Simulation summary

* antiperovskite Lu3AlC [Pm-3m]: DFT-r2SCAN bulk modulus B0 94 GPa
* LiBaLaWO6 [P1, triclinic]: DFT-HSE06 E_form -2.8 eV/atom
* VClF3 [Aea2, orthorhombic], bands: r2scan: DFT-r2SCAN bandwidth of the frontier d states 1.47 eV, largest transfer integral within the frontier d-band manifold 0.133 eV, dimensionality of the network of ions linked by large transfer integrals 2, energy spread of the frontier d-orbital levels 0.45 eV
* lead selenide [P6_3/m, hexagonal]: DFT-PBE theoretical band gap 1.2 eV; vs expt.: PbSe (rocksalt, Fm-3m): band gap = 0.26 eV (direct)